crystal & case & method & remark & result \\
\hline
Zr + Lu system (two neutral atoms in free space) & lowest electronic state found & scalar-relativistic r2SCAN & - & energy of the next electron configuration found above the lowest (1.5 Å apart) 0.29 eV; energy of the next electron configuration found above the lowest (1.6 Å apart) 0.03 eV; energy of the next electron configuration found above the lowest (1.8 Å apart) 0.36 eV; energy of the next electron configuration found above the lowest (2 Å apart) 0.04 eV; energy of the next electron configuration found above the lowest (2.2 Å apart) 0.01 eV; energy of the next electron configuration found above the lowest (2.4 Å apart) 0.15 eV \\
an isolated pair of neutral P and Lu atoms & lowest electronic state found & scalar-relativistic r2SCAN & - & energy of the next electron configuration found above the lowest (1.5 Å apart) 0.09 eV; energy of the next electron configuration found above the lowest (1.6 Å apart) 0.14 eV; energy of the next electron configuration found above the lowest (1.8 Å apart) 0.47 eV; energy of the next electron configuration found above the lowest (2 Å apart) 0.70 eV; energy of the next electron configuration found above the lowest (2.2 Å apart) 0.50 eV \\
Na + Tc system (two neutral atoms in free space) & lowest electronic state found & scalar-relativistic r2SCAN & - & energy of the next electron configuration found above the lowest (0.25 Å apart) 0.63 eV; energy of the next electron configuration found above the lowest (0.35 Å apart) 0.90 eV; energy of the next electron configuration found above the lowest (0.4 Å apart) 0.10 eV; energy of the next electron configuration found above the lowest (0.5 Å apart) 1 eV; energy of the next electron configuration found above the lowest (0.8 Å apart) 0.66 eV; energy of the next electron configuration found above the lowest (1.2 Å apart) 0.06 eV \\
P + Tl system (two neutral atoms in free space) & lowest electronic state found & scalar-relativistic r2SCAN & - & energy of the next electron configuration found above the lowest (0.6 Å apart) 0.01 eV; energy of the next electron configuration found above the lowest (0.7 Å apart) 0.31 eV; energy of the next electron configuration found above the lowest (1.8 Å apart) 0.57 eV; energy of the next electron configuration found above the lowest (2 Å apart) 0.17 eV; energy of the next electron configuration found above the lowest (2.2 Å apart) 0.59 eV; energy of the next electron configuration found above the lowest (2.4 Å apart) 0.10 eV \\
Ca + Ba system (two neutral atoms in free space) & lowest electronic state found & scalar-relativistic r2SCAN & the basis may hold a barely bound electron too tightly & energy of the next electron configuration found above the lowest (0.6 Å apart) 0.38 eV \\
Ne + Sc system (two neutral atoms in free space) & lowest electronic state found & scalar-relativistic r2SCAN & - & energy of the next electron configuration found above the lowest (0.9 Å apart) 0.32 eV; energy of the next electron configuration found above the lowest (1 Å apart) 0.72 eV; energy of the next electron configuration found above the lowest (1.1 Å apart) 0.95 eV; energy of the next electron configuration found above the lowest (1.3 Å apart) 0.93 eV; energy of the next electron configuration found above the lowest (1.4 Å apart) 0.75 eV; energy of the next electron configuration found above the lowest (1.5 Å apart) 0.58 eV \\
Mn + Br system (two neutral atoms in free space) & lowest electronic state found & scalar-relativistic r2SCAN & - & energy of the next electron configuration found above the lowest (0.7 Å apart) 0.50 eV; energy of the next electron configuration found above the lowest (0.8 Å apart) 0.22 eV; energy of the next electron configuration found above the lowest (0.9 Å apart) 0.09 eV; energy of the next electron configuration found above the lowest (1 Å apart) 0.93 eV; energy of the next electron configuration found above the lowest (1.1 Å apart) 0.79 eV; energy of the next electron configuration found above the lowest (1.2 Å apart) 0.19 eV \\
N + Kr system (two neutral atoms in free space) & lowest electronic state found & scalar-relativistic r2SCAN & - & energy of the next electron configuration found above the lowest (0.2 Å apart) 0.62 eV; energy of the next electron configuration found above the lowest (0.25 Å apart) 0.66 eV; energy of the next electron configuration found above the lowest (0.3 Å apart) 0.01 eV; energy of the next electron configuration found above the lowest (0.35 Å apart) 0.17 eV; energy of the next electron configuration found above the lowest (0.4 Å apart) 0.74 eV; energy of the next electron configuration found above the lowest (1.8 Å apart) 0.80 eV \\
Rh + Xe system (two neutral atoms in free space) & lowest electronic state found & scalar-relativistic r2SCAN & - & energy of the next electron configuration found above the lowest (2.6 Å apart) 0.22 eV \\
an isolated pair of neutral H and Sb atoms & lowest electronic state found & scalar-relativistic r2SCAN & - & energy of the next electron configuration found above the lowest (0.05 Å apart) 0.17 eV; energy of the next electron configuration found above the lowest (0.07 Å apart) 0.21 eV; energy of the next electron configuration found above the lowest (0.1 Å apart) 0.32 eV; energy of the next electron configuration found above the lowest (0.125 Å apart) 0.37 eV; energy of the next electron configuration found above the lowest (0.15 Å apart) 0.37 eV; energy of the next electron configuration found above the lowest (0.2 Å apart) 0.44 eV \\
Mo + Ag system (two neutral atoms in free space) & lowest electronic state found & scalar-relativistic r2SCAN & - & energy of the next electron configuration found above the lowest (0.8 Å apart) 0.01 eV; energy of the next electron configuration found above the lowest (0.9 Å apart) 0.38 eV; energy of the next electron configuration found above the lowest (1 Å apart) 0.20 eV; energy of the next electron configuration found above the lowest (1.1 Å apart) 0.31 eV; energy of the next electron configuration found above the lowest (1.2 Å apart) 0.03 eV; energy of the next electron configuration found above the lowest (1.3 Å apart) 0.01 eV \\
Cd + Hf system (two neutral atoms in free space) & lowest electronic state found & scalar-relativistic r2SCAN & - & energy of the next electron configuration found above the lowest (1 Å apart) 0.63 eV; energy of the next electron configuration found above the lowest (1.1 Å apart) 0.32 eV; energy of the next electron configuration found above the lowest (1.2 Å apart) 0.01 eV; energy of the next electron configuration found above the lowest (1.3 Å apart) 0.29 eV; energy of the next electron configuration found above the lowest (1.4 Å apart) 0.41 eV; energy of the next electron configuration found above the lowest (1.5 Å apart) 0.41 eV \\
an isolated pair of neutral H and In atoms & lowest electronic state found & scalar-relativistic r2SCAN & - & energy of the next electron configuration found above the lowest (0.25 Å apart) 0.38 eV; energy of the next electron configuration found above the lowest (0.3 Å apart) 0.51 eV; energy of the next electron configuration found above the lowest (0.35 Å apart) 0.59 eV; energy of the next electron configuration found above the lowest (0.4 Å apart) 0.57 eV; energy of the next electron configuration found above the lowest (0.45 Å apart) 0.56 eV; energy of the next electron configuration found above the lowest (0.5 Å apart) 0.55 eV \\
Cr + As system (two neutral atoms in free space) & lowest electronic state found & scalar-relativistic r2SCAN & - & energy of the next electron configuration found above the lowest (0.3 Å apart) 0.62 eV; energy of the next electron configuration found above the lowest (0.8 Å apart) 0.74 eV; energy of the next electron configuration found above the lowest (0.9 Å apart) 0.42 eV; energy of the next electron configuration found above the lowest (1 Å apart) 0.45 eV; energy of the next electron configuration found above the lowest (1.1 Å apart) 0.08 eV; energy of the next electron configuration found above the lowest (1.2 Å apart) 0.34 eV \\
V + Cs system (two neutral atoms in free space) & lowest electronic state found & scalar-relativistic r2SCAN & - & energy of the next electron configuration found above the lowest (1.4 Å apart) 0.98 eV; energy of the next electron configuration found above the lowest (1.6 Å apart) 0.95 eV; energy of the next electron configuration found above the lowest (1.8 Å apart) 0.33 eV; energy of the next electron configuration found above the lowest (2 Å apart) 0.10 eV; energy of the next electron configuration found above the lowest (2.2 Å apart) 0.37 eV; energy of the next electron configuration found above the lowest (2.4 Å apart) 0.44 eV \\
Ni + Te system (two neutral atoms in free space) & lowest electronic state found & scalar-relativistic r2SCAN & - & energy of the next electron configuration found above the lowest (0.3 Å apart) 0.58 eV; energy of the next electron configuration found above the lowest (0.35 Å apart) 0.91 eV; energy of the next electron configuration found above the lowest (0.4 Å apart) 0.34 eV; energy of the next electron configuration found above the lowest (1.1 Å apart) 0.74 eV; energy of the next electron configuration found above the lowest (1.2 Å apart) 0.12 eV; energy of the next electron configuration found above the lowest (1.3 Å apart) 0.25 eV \\
S + Hg system (two neutral atoms in free space) & lowest electronic state found & scalar-relativistic r2SCAN & - & energy of the next electron configuration found above the lowest (0.3 Å apart) 0.64 eV; energy of the next electron configuration found above the lowest (0.35 Å apart) 0.41 eV; energy of the next electron configuration found above the lowest (0.4 Å apart) 0.30 eV; energy of the next electron configuration found above the lowest (0.45 Å apart) 0.40 eV; energy of the next electron configuration found above the lowest (0.5 Å apart) 0.41 eV; energy of the next electron configuration found above the lowest (0.6 Å apart) 0.48 eV \\
an isolated pair of neutral K and Rb atoms & lowest electronic state found & scalar-relativistic r2SCAN & - & energy of the next electron configuration found above the lowest (0.35 Å apart) 0.98 eV; energy of the next electron configuration found above the lowest (0.9 Å apart) 0.25 eV; energy of the next electron configuration found above the lowest (1 Å apart) 0.40 eV; energy of the next electron configuration found above the lowest (1.1 Å apart) 0.08 eV; energy of the next electron configuration found above the lowest (1.2 Å apart) 0.25 eV; energy of the next electron configuration found above the lowest (1.3 Å apart) 0.65 eV \\
an isolated pair of neutral Kr and Ag atoms & lowest electronic state found & scalar-relativistic r2SCAN & - & energy of the next electron configuration found above the lowest (0.3 Å apart) 0.34 eV; energy of the next electron configuration found above the lowest (0.35 Å apart) 0.90 eV; energy of the next electron configuration found above the lowest (0.4 Å apart) 0.21 eV; energy of the next electron configuration found above the lowest (0.5 Å apart) 0.24 eV; energy of the next electron configuration found above the lowest (0.7 Å apart) 0.98 eV \\
Te + Ta system (two neutral atoms in free space) & lowest electronic state found & scalar-relativistic r2SCAN & - & energy of the next electron configuration found above the lowest (0.4 Å apart) 0.82 eV; energy of the next electron configuration found above the lowest (0.5 Å apart) 0.53 eV; energy of the next electron configuration found above the lowest (1.2 Å apart) 0.25 eV; energy of the next electron configuration found above the lowest (1.3 Å apart) 0.96 eV; energy of the next electron configuration found above the lowest (1.4 Å apart) 0.05 eV; energy of the next electron configuration found above the lowest (1.6 Å apart) 0.28 eV \\
K + Fe system (two neutral atoms in free space) & lowest electronic state found & scalar-relativistic r2SCAN & - & energy of the next electron configuration found above the lowest (0.3 Å apart) 0.88 eV; energy of the next electron configuration found above the lowest (0.4 Å apart) 0.88 eV; energy of the next electron configuration found above the lowest (0.45 Å apart) 0.62 eV; energy of the next electron configuration found above the lowest (0.5 Å apart) 0.41 eV; energy of the next electron configuration found above the lowest (1 Å apart) 0.33 eV; energy of the next electron configuration found above the lowest (1.1 Å apart) 0.38 eV \\
system of two uncharged Rb atoms in free space & lowest electronic state found & scalar-relativistic r2SCAN & - & energy of the next electron configuration found above the lowest (2.8 Å apart) 0.73 eV; energy of the next electron configuration found above the lowest (3 Å apart) 0.69 eV; energy of the next electron configuration found above the lowest (3.25 Å apart) 0.65 eV; energy of the next electron configuration found above the lowest (3.5 Å apart) 0.61 eV \\
Al + Pb system (two neutral atoms in free space) & lowest electronic state found & scalar-relativistic r2SCAN & - & energy of the next electron configuration found above the lowest (0.45 Å apart) 0.62 eV; energy of the next electron configuration found above the lowest (0.5 Å apart) 0.41 eV; energy of the next electron configuration found above the lowest (0.6 Å apart) 0.89 eV; energy of the next electron configuration found above the lowest (0.9 Å apart) 0.40 eV; energy of the next electron configuration found above the lowest (1 Å apart) 0.25 eV; energy of the next electron configuration found above the lowest (1.1 Å apart) 0.67 eV \\
Rb + Ta system (two neutral atoms in free space) & lowest electronic state found & scalar-relativistic r2SCAN & - & energy of the next electron configuration found above the lowest (0.45 Å apart) 0.56 eV; energy of the next electron configuration found above the lowest (0.5 Å apart) 0.98 eV; energy of the next electron configuration found above the lowest (0.6 Å apart) 0.90 eV; energy of the next electron configuration found above the lowest (0.7 Å apart) 0.86 eV; energy of the next electron configuration found above the lowest (0.8 Å apart) 0.82 eV; energy of the next electron configuration found above the lowest (0.9 Å apart) 0.81 eV \\